Computed values

reaction Pt(MeCp)(CH3)3(g) + CH3CH(CH3)OH(g) → Pt(s) + cyclo[C(CH2)CHCHCHCH](g) + CH3C(CH3)O(g) + 3 CH4(g); ωB97M-V with measured sublimation enthalpies (remark: this method missed its lab check); reaction enthalpy at 298 K: -1.79 eV
reaction 1/2 Co2(CO)8(g) + 4 H2O2(g) → Co(s) + 4 CO2(g) + 4 H2O(g); ωB97M-V with measured sublimation enthalpies (remark: this method missed its lab check); reaction enthalpy at 298 K: -15.63 eV
reaction Ir(hfac)(CO)2(g) + chd(g) → Ir(s) + 7/6 C6H6(g) + 2 CF3CHO(g) + 2 CO(g), chd: 1,3-cyclohexadiene, hfac: hexafluoroacetylacetonate; ωB97M-V with measured sublimation enthalpies (remark: this method missed its lab check); reaction enthalpy at 298 K: 0.94 eV
reaction 3 Al(CH3CH(CH2)CH3)3(g) + Ni(CO)4(g) → NiAl3(s) + 9 CH3C(CH2)CH3(g) + 4 CO(g) + 9/2 H2(g); ωB97M-V with measured sublimation enthalpies and rev-vdW-DF2's formation energy of the solid (remark: this method missed its lab check); reaction enthalpy at 298 K: 5.38 eV
reaction Cu(P(CH3)3)Cp(g) + 1/2 CH3CH(CH3)OH(g) → Cu(s) + CpH(g) + P(CH3)3(g) + 1/2 CH3C(CH3)O(g); CCSD(T) with measured sublimation enthalpies; reaction enthalpy at 298 K: 0.57 eV
the reaction W(CO)6(g) + 12 H2(g) → W(s) + 3 C2H4(g) + 6 H2O(g); CCSD(T) with measured sublimation enthalpies; reaction enthalpy at 298 K: -3.80 eV
reaction Rh(hfac)(CO)2(g) + 5/2 H2(g) → Rh(s) + 2 CF3CHO(g) + 2 CO(g) + CH4(g), hfac: hexafluoroacetylacetonate; ωB97M(2) with measured sublimation enthalpies (remark: the same calculation in ωB97M-V missed its lab check); reaction enthalpy at 298 K: 0.40 eV
reaction Ru(CH2CHCHCH2)(PhEt)(g) + 2 CH3OH(g) → Ru(s) + 6 C2H4(g) + 2 CO(g), PhEt: ethylbenzene; CCSD(T) with measured sublimation enthalpies; reaction enthalpy at 298 K: 3.03 eV
reaction Cu(P(CH3)3)(acac)(g) + [AlI3]2(g) + 2 H2(g) → CuAl(s) + Al(acac)I2(g) + P(CH3)3(g) + 4 HI(g), acac: acetylacetonate; ωB97M-V with measured sublimation enthalpies and rev-vdW-DF2's formation energy of the solid (remark: this method missed its lab check); reaction enthalpy at 298 K: 1.79 eV
reaction NiCp2(g) + 10 H2O2(g) → Ni(s) + 10 CO2(g) + 15 H2(g); ωB97M(2) with measured sublimation enthalpies (remark: the same calculation in ωB97M-V missed its lab check); reaction enthalpy at 298 K: -29.54 eV
reaction Sc(Me-amd)Cp2(g) + 3/2 SiCl4(g) → ScSi(s) + 1/2 SiCl2(g) + 7 C2H2(g) + N2(g) + 5 HCl(g), Me-amd: N,N'-dimethylacetamidinate; CCSD(T) with measured sublimation enthalpies and rev-vdW-DF2's formation energy of the solid; reaction enthalpy at 298 K: 21.00 eV
deposition of MoSi2(s) from Mo(C6H6)2(g) and 8 SiHCl3(g), releasing 2 C6H6(g), 6 SiCl4(g) and 4 H2(g); ωB97M-V with measured sublimation enthalpies and rev-vdW-DF2's formation energy of the solid (remark: this method missed its lab check); reaction enthalpy at 298 K: -3.58 eV
reaction Co(acac)2(g) + 2 SiH3CH3(g) → CoSi2(s) + 2 CH3CCH(g) + C2H4(g) + 2 HCHO(g) + 2 CO(g) + 5 H2(g), acac: acetylacetonate; ωB97M-V with measured sublimation enthalpies and rev-vdW-DF2's formation energy of the solid (remark: this method missed its lab check); reaction enthalpy at 298 K: 7.44 eV
the reaction 5 MoOCl4(g) + 8 SiH3N(CH3)2(g) → Mo5Si3(s) + 5 SiCl4(g) + 3 CH3NCH2(g) + 5 HCN(g) + 5 CO(g) + 26 H2(g); CCSD(T) with measured sublimation enthalpies and rev-vdW-DF2's formation energy of the solid; reaction enthalpy at 298 K: -3.70 eV
reaction 5 TiCpCl3(g) + 23 SiH4(g) → Ti5Si3(s) + 5 cyclo[CH(SiH3)CHCHCHCH](g) + 15 SiH3Cl(g) + 16 H2(g); ωB97M(2) with measured sublimation enthalpies and rev-vdW-DF2's formation energy of the solid (remark: the same calculation in ωB97M-V missed its lab check); reaction enthalpy at 298 K: 4.36 eV
reaction 13 AlH(CH3)2(g) + [NiCl2]2(g) → Ni2Al3(s) + 6 Al(CH3)3(g) + 4 Al(CH3)2Cl(g) + 13/2 H2(g); ωB97M-V with measured sublimation enthalpies and rev-vdW-DF2's formation energy of the solid (remark: this method missed its lab check); reaction enthalpy at 298 K: -14.49 eV